## orthorhombic Ga2Ca2SrSi2 (No. 71)
DFT (r2SCAN) results
stiffness matrix element C11: 140 GPa
stiffness matrix element C12: 17.6 GPa
stiffness matrix element C13: 24.8 GPa
stiffness matrix element C22: 94.2 GPa
stiffness matrix element C23: 26.1 GPa
stiffness matrix element C33: 120 GPa

## monoclinic TlNaCsCl6 (No. 8)
r2SCAN+rVV10 results
nearest-neighbour Tl–Cl distance: 2.43 Å
distance between nearest chlorine atoms: 2.71 Å
nearest-neighbour Na–Cl distance: 2.71 Å
nearest-neighbour Cs–Cl distance: 3.37 Å

## tetragonal Zn2Au2Ca (No. 129)
DFT (r2SCAN) results
total DOS at the Fermi energy calculated with SOC: 0.36 per eV per atom

## VCrMn2 (P4/mmm)
DFT (r2SCAN) results
bare plasma frequency ω_pl: 4.82 eV
v_F,rms: 6.35 ×10⁵ m/s
product of resistivity and mean free path: 13.7 ×10⁻¹⁶ Ω m²
ħω_p,min: 4.79 eV
maximum Drude plasma frequency: 4.88 eV
product of bulk resistivity and mean free path (ρ_0λ) along the optimal axis: 13.4 ×10⁻¹⁶ Ω m²

## hexagonal SnCuZr (No. 186)
DFT (r2SCAN) results
modulus of rigidity: 67.0 GPa
Young's modulus: 167 GPa
lateral contraction ratio ν: 0.25
mass density: 8.06 g/cc
B: 110 GPa
universal anisotropy index (5G_V/G_R + K_V/K_R − 6): 0.14

## orthorhombic GaIr2Ni5 (No. 69)
DFT (r2SCAN) results
m(Ir): 0.59 μB

## Rb2PmBiS4 (P2/m)
hybrid DFT (HSE06) results
remark: 4f levels left out
theoretical E_gap: 2.72 eV

## TiNiRhCu (Pmmm)
DFT (r2SCAN) results
Ni quadrupolar coupling constant C_Q (absolute value): 14.3 MHz
Ni NQR frequency ν_NQR (highest line): 7.89 MHz
V_zz(Rh): -11.0 ×10²¹ V/m²
electric field gradient asymmetry η at the rhodium nucleus: 0.09
V_zz(Cu): 2.78 ×10²¹ V/m²
electric field gradient asymmetry η at the copper nucleus: 0.68